low-density amorphous structure of InGaZnO4 at 4.75 grams per cubic centimetre, Ga atom (bonded to 4 O; 3.33 Å from the defect) at an O vacancy holding two H (charge +2; as one H on metal and a hydroxyl; the missing O was bonded to 1 In, 1 Ga and 1 Zn; nearest metals Ga at 1.8 Å, In at 2.1 Å, Zn at 2.6 Å, Ga at 3.1 Å and Zn at 3.8 Å) | LAK on r2SCAN geometries (remark: such values missed their lab check; a learned potential made the glass) | C_Q(⁷¹Ga): -9.8 MHz